Simulation summary

harmonic transition-state theory on optB88-vdW//rev-vdW-DF2 predicts that the reaction Mo(CH2CHCH2)Cp(CO)2* → Mo(CH2CCH2)Cp(CO)2* + H* on Mo(321) precovered with 10.8 NH per nm² (1.67 nm² cell) (remark: the same calculation in rev-vdW-DF2 missed its lab check on clean surfaces' barriers; may be too fast, as any rise to the separated fragments isn't counted) has a log10 of the reaction probability per collision from the gas (300 °C, if the layer doesn't block it) of -7.2.
harmonic transition-state theory on rev-vdW-DF2 predicts that the reaction Ru(EtCp)(dmpd)* → Ru(dmpd)* + (EtCp)* on Ru(10-15) precovered with 5.9 CO per nm² (1.69 nm² cell, dmpd: 2,4-dimethylpentadienyl) (remark: this method missed its lab check on clean surfaces' barriers; any barrier to entering the layer is left out; no saddle was found on the path; may be too fast, as any rise to the separated fragments isn't counted) has a log10 of the reaction probability per collision from the gas (300 °C, if the layer doesn't block it) of 0.0.
harmonic transition-state theory on r2SCAN+rVV10//rev-vdW-DF2 predicts that O2* splitting into 2 O* on Ir(111) precovered with 1.9 hfac per nm² (1.61 nm² cell, hfac: hexafluoroacetylacetonate) (remark: the same calculation in rev-vdW-DF2 missed its lab check on clean surfaces' barriers; any barrier to entering the layer is left out) has a log10 of the reaction probability per collision from the gas (300 °C, if the layer doesn't block it) of 0.0.
harmonic transition-state theory on r2SCAN+rVV10//rev-vdW-DF2 gives the loss of one H atom from adsorbed CH3CH2I to the Rh(111) surface, leaving CH2CH2I* and H*, at a chlorine precoverage of 6.0 atoms per nm² (cell cross-section 1.01 nm^2) (remark: the same calculation in rev-vdW-DF2 missed its lab check on clean surfaces' barriers; any barrier to entering the layer is left out; the slab's lower magnetic state isn't used) a log10 of the reaction probability per collision from the gas (300 °C, if the layer doesn't block it) of -3.2.